Simulation summary

| Formula | Space group | Case | Theory | Remark | Result |
|---|---|---|---|---|---|
| amorphous In-Ga-Zn-O (In:Ga:Zn = 3:2:1) | - | O atom (bonded to 2 In, 1 Ga and 1 Zn; 3.77 Å from the defect) at an O vacancy holding one H (charge +1; as H on metal; the missing O was bonded to 2 In and 2 Ga; nearest metals Ga at 2.1 Å, In at 2.2 Å, In at 2.2 Å, Ga at 2.4 Å and In at 3.5 Å) | r2SCAN meta-GGA | such values missed their lab check; a learned potential made the glass | quadrupole coupling C_Q of ¹⁷O 2.04 MHz; field-gradient asymmetry η 0.55 |
| reaction Mo(PhEt)2* → Mo(cyclo[C(CHCH3)CHCHCHCHCH])(PhEt)* + H* on Mo(110) precovered with 4.6 CN per nm² | - | 1.75 nm² cell, PhEt: ethylbenzene | harmonic transition-state theory on RPBE//rev-vdW-DF2 | any barrier to entering the layer is left out | log10 of the reaction probability per collision from the gas (300 °C, if the layer doesn't block it) -20.7 |
| low-density amorphous structure of InGaZnO4 at 4.75 grams per cubic centimetre | - | O atom (bonded to 1 In, 1 Ga and 1 Zn; 2.72 Å from the defect) at interstitial H (charge -1; as a hydroxyl; nearest metals Ga at 2.4 Å, Zn at 2.6 Å, In at 2.8 Å, Zn at 3.3 Å and Zn at 3.4 Å) | HSE06 on r2SCAN geometries | such values missed their lab check; a learned potential made the glass; metals trap two of the electrons, and in HSE06 such forms are almost never as stable as charge +1; includes a lasting rearrangement of the glass | quadrupole coupling C_Q of ¹⁷O 5.53 MHz |
| the gas-phase reaction CH3C(CH2)OH → CH3C(CH2)O + H | - | - | PBE0-D3(BJ) | - | reaction enthalpy at 298 K 339.2 kJ/mol; reaction entropy at 298 K and 1 bar 125 J/(mol K) |
| first transition state in the aqueous cleavage of the Si-N bond of SiF3-NHSiH3 (a cluster model of silicon nitride) by water (helped by H2PO4⁻) | - | 3 further explicit waters, etchant at 1 mol/L, associative path; at this point: Si-O forms and 3 H transfers | B3LYP-D4/C-PCM | - | Si-N distance (bond to the leaving group) 1.695 Å; magnitude of the imaginary frequency 548 cm-1; Si-O distance (forming bond) 1.922 Å; angle between the forming bond and the bond to the leaving group 92 degrees |
| gas-phase dissociation cod → C8H11 (SMILES [CH]1/C=C\CC/C=C\C1) + H | - | parent molecule: 1,5-cyclooctadiene | PBE0-D3(BJ)//ωB97X-D3(BJ) | not checked against measurements | bond dissociation energy at 0 K 3.41 eV |
| scandium-doped wurtzite GaN (50% of cation sites) | - | (0001) film, εxx = εyy = 0%, single SQS cell (Ga24Sc24N48), lowest unconstrained switching pathway found, 48 f.u. switched | r2SCAN+rVV10 | not checked against measurements | switching barrier 64.7 meV per formula unit |
| process NH2Br(g) + e⁻ → NH2(g) + Br⁺(g) + 2e⁻ | - | - | r2SCAN-D4//ωB97X-D3(BJ) | not checked against measurements | thermochemical threshold energy at 0 K 13.87 eV |
| zinc blende AlN with Zn on 33.3% of the cation sites and Ta on 16.7% of the cation sites | - | stress-free, one quasi-random Al24Zn16Ta8N48 cell | HSE06 on r2SCAN+rVV10 geometries | not checked against measurements | highest filled level relative to the wurtzite phase's (aligned at the anions) -0.05 eV; lowest empty level relative to the wurtzite phase's (aligned at the anions) -0.78 eV |
| Al3Ta | I4/mmm | Al vacancy, site of multiplicity 4 and symmetry -4m2, D022 structure | r2SCAN + dilute-defect thermodynamics with r2SCAN vibrations | this method missed its lab check on diffusion in compounds | log10 of the equilibrium concentration per lattice site at 400 °C (stoichiometric crystal) -16.2; log10 of the equilibrium concentration per lattice site at 400 °C (0.2 at.% excess Al) -18.7; log10 of the equilibrium concentration per lattice site at 400 °C (0.2 at.% excess Ta) -14.4 |
| slab of Ge(110) whose top-layer atoms are each capped with one H | - | etch step (*Ge)(*GeH)2GeH + HBr(g) → (*Ge)(*GeH)GeHBr + *GeH2 (HBr breaking the Ge-Ge chain bond), simulation cell of 1.36 nm² | r2SCAN+rVV10 | this method missed its lab check on barriers | activation barrier (from the adsorbed state) 1.68 eV; transition-state energy (relative to the separated reactants) 1.52 eV; reverse barrier 1.27 eV; overall barrier (largest rise from any state to a later one) 1.68 eV |
| B1 MgO | - | fluorine-for-oxygen substitution (F_O), charge state +1, free-carrier scattering neglected | r2SCAN + T-matrix and Boltzmann transport | this method missed its lab check on dopants that give free carriers; the defect's scattering is probably a little low | threshold defect concentration (lowering the lattice thermal conductivity at 300 K by 10%) 1.2e+20 cm⁻³ |
| calcium-doped wurtzite ZnO (33.3% of cation sites) | - | σ = 0, monodomain, single SQS configuration, Zn32Ca16O48 | DFT-LDA | the same calculation in r2SCAN+rVV10 missed its lab check | piezoelectric constant d33 49.2 pm/V; piezoelectric constant d31 -20.4 pm/V; piezoelectric constant d15 -12.5 pm/V; piezoelectric constant d33,f of a clamped film (along c) 15.00 pm/V |
| aqueous conversion of [Co(NO3)(H2O)5]²⁺ (octahedral, singlet, ligand bound by 1 O) to [Co(NO3)(H2O)5]²⁺ (pentagonal bipyramidal, quintet, ligand bound by 2 O) | - | ligand, in any protonation state: nitrate | r2SCAN-D4/SMD//B3LYP-D4 with no outer waters | not checked against measurements | standard Gibbs energy change at 25 °C 30.3 kJ/mol |
| gaseous CHBr3 | - | name: tribromomethane | ωB97M-V//ωB97X-D3(BJ) | - | Br 4p share of the extra electron's orbital in the relaxed anion 66 %; C 2p share of the extra electron's orbital in the relaxed anion 23 %; C 2s share of the extra electron's orbital in the relaxed anion 8 %; root-mean-square radius of the extra electron's orbital in the relaxed anion 2.1 Å |
| AlCl3 on Cl-terminated Si(111), all top-layer Si dangling bonds capped by Cl | - | adsorbed without dissociation, 0.87/nm² | r2SCAN+rVV10 | not checked against measurements | adsorption energy (against half a free Al2Cl6 molecule) 0.36 eV |
| SiCl4* on β-Ga2O3(010) fluorinated with 2.9 on-top and 8.7 bridging F per nm² | - | coverage 0.73 per nm², reacted: split into SiCl3 (on F) and Cl (on Ga), 1 Si-Cl bond opened | RPBE-D3//r2SCAN+rVV10 | not checked against measurements; the surface is metastable, as it has a lower form; other products may be lower | reactive adsorption energy from the gas (negative if exothermic) -1.02 eV |
| aqueous-phase [MoF7]− | - | capped octahedral, singlet | B3LYP-D4/C-PCM with no outer waters | - | zero-point energy 41.9 kJ/mol; harmonic wavenumber of the symmetric stretch of the bonds to Mo 661 cm-1; coordination number of Mo 7 |
| bare CoSi2(111), ending in a Si-Co-Si trilayer | - | N atom (bonded to 3 Si of the surface) of adsorbed atomic N, coverage 0.91 per nm² | r2SCAN+rVV10 | a bond of the surface opens | shortest bond length N-Si (to the surface) 1.79 Å; longest bond length N-Si (to the surface) 1.89 Å; height above the adsorbate-free surface's top heavy atom -0.2 Å |
| initially bare a-Al2O3 after replacement of 0.9 O/nm² with Cl (2 Cl per O replaced) | - | surface area of 1.11 nm² per cell | r2SCAN+rVV10 | a rebuilt layer, which a real surface needn't reach; one patch of a glass that a learned potential made | shift of the vacuum level from the unmodified surface (against the potential deep in the slab) 0.66 eV |
| O vacancy near the interface of nitrided SiO2 on Si(001) | - | 5.0 Å into the amorphous SiO2 from interface 1, total charge 0, reaction: Si-Si + H2 → Si-H + H-Si | r2SCAN meta-GGA | one path at one site in one model; not checked against measurements | energy of the initial state relative to the neutral site alone and H2 in the gas -0.04 eV; energy of the transition state relative to the neutral site alone and H2 in the gas 2.32 eV; energy of the final state relative to the neutral site alone and H2 in the gas 0.12 eV |
| process IrH2Cl(g) + e⁻ → IrHCl(g) + H⁺(g) + 2e⁻ | - | - | CCSD(T)//ωB97X-D3(BJ) | not checked against measurements | thermochemical threshold energy at 0 K 16.76 eV |
| gaseous CF3CH=CF2 | - | name: 1,1,3,3,3-pentafluoropropene | CCSD(T)//ωB97X-D3(BJ) | not checked against measurements | anion vertical detachment energy 1.42 eV |
| α-TeO2 | P41212 | interstitial Zn, with the pure elements as reservoirs | r2SCAN with HSE06 band edges | a lower state may be missing; not checked against measurements | formation energy with Fermi level in mid gap -0.08 eV; most stable charge with Fermi level in mid gap 2 e |
| polar orthorhombic (Pca21) ZrO2 with Sn on 6.25% of the cation sites | - | stress-free, one quasi-random Zr30Sn2O64 cell | r2SCAN+rVV10 | - | density 6.120 g/cm³; effective polar phonon frequency 303 cm-1 |
| Al(CH3CH(CH2)CH3)2(Me-AMD) adsorbed on the Al/Sc-terminated Al3Sc(111) surface | - | Me-amd: N,N'-dimethylacetamidinate | optB88-vdW//rev-vdW-DF2 | the same calculation in rev-vdW-DF2 missed its lab check on binding energies | harmonic free energy of adsorption at 10 Pa (200 °C) -0.01 eV; harmonic free energy of adsorption at 10 Pa (300 °C) 0.34 eV; harmonic free energy of adsorption at 10 Pa (400 °C) 0.68 eV |
| O2 adsorbed on bare Ta(110) | - | coverage 0.81 per nm², reacted: split into 2 × O (on Ta), 1 O-O bond opened | RPBE | - | shortest bond from adsorbate O to surface Ta 2.05 Å |
| the aqueous cleavage of the Si-O bond of Si(OH)2-O in the ring Si(OH)2O(Si(OH)2O)3 (a cluster model of SiO2) by acid hydrolysis with H3O⁺ | - | 3 further explicit waters, etchant at 1 mol/L, associative path | PBE0-D3(BJ)/SMD//B3LYP-D4 | this method missed its lab check; in ωB97M-V/SMD it lies below a neighboring minimum, so is no barrier from that side; probably too high, as the hydronium must stay beside the bond | Gibbs energy of the first transition state relative to the separated reactants (Si-O forms, 25 °C) 65.0 kJ/mol; Gibbs energy of the second transition state relative to the separated reactants (H transfer, 25 °C) 76.5 kJ/mol |
| TiF* → Ti* + F* step on the mixed Si–Ti-terminated Ti5Si3(0001) slab | - | - | harmonic transition-state theory on optB88-vdW//rev-vdW-DF2 | the same calculation in rev-vdW-DF2 missed its lab check on barriers | log10 of the forward rate constant in s⁻¹ (200 °C) 5.1; log10 of the forward rate constant in s⁻¹ (300 °C) 6.4; log10 of the forward rate constant in s⁻¹ (400 °C) 7.4 |
| Al2La intermetallic | #227 | migration of a lattice La atom into a neighboring V_La site, jump vector (0.25, 0.25, 0.25) in fractional coordinates, jump length 3.52 Å | PBEsol + a wind-force scattering model | the same calculation in r2SCAN missed its lab check; may not be converged; its sign is often wrong in transition metals | electron-wind coefficient K, the wind's effective charge times the resistivity (negative if pushed along the electron flow) (current along the jump) -188 μΩ cm |
| beta-Si3N4 | - | tantalum-for-silicon substitution (Ta_Si), N↑ − N↓ equivalent to 1 μB at q = 0 and 0 μB at q = -1 | DD-r2SCAN + one-dimensional multiphonon theory with HSE06 coupling | the spin is unsure; a lower electronic state was found; depends on where the coupling is taken; such values missed their lab check badly, and real capture can be far faster | direct multiphonon capture cross-section at 300 K (electron capture at charge 0) 2.1e-16 cm² |
| sublimation Hf2(NMe2)8(s) → Hf2(NMe2)8(g) | - | molecular solid, space group: C2/c, formula units per primitive cell: 2 | PBE0-D4//rev-vdW-DF2 | the same calculation in rev-vdW-DF2 missed its lab check on differences between like compounds | static sublimation energy (no vibrations) 113.1 kJ/mol; sublimation enthalpy at 298 K 110.3 kJ/mol; D4 dispersion part of the static sublimation energy 132.9 kJ/mol |